Simulation summary

## C4H8Cl3GaO in P21/m, No. 11
r2SCAN+rVV10 results
⟨q_Bader⟩(Ga): 1.72 e
⟨q_Bader⟩(H): 0.06 e
⟨q_Bader⟩(C): 0.19 e
⟨q_Bader⟩(O): -1.12 e
⟨q_Bader⟩(Cl): -0.60 e

## Y6CSe5 in C2/m, No. 12
DFT-r2SCAN results
⟨q_Bader⟩(Y): 1.72 e
⟨q_Bader⟩(C): -2.52 e
⟨q_Bader⟩(Se): -1.56 e

## Ca3In3Ga8 in Immm
DFT-r2SCAN results
⟨q_Bader⟩(Ca): 1.37 e
⟨q_Bader⟩(In): -0.21 e
⟨q_Bader⟩(Ga): -0.44 e

## Ba2AlV2F11 in P32, No. 145
r2SCAN+U results
⟨q_Bader⟩(Ba): 1.76 e
⟨q_Bader⟩(Al): 2.63 e
⟨q_Bader⟩(V): 1.61 e
⟨q_Bader⟩(F): -0.85 e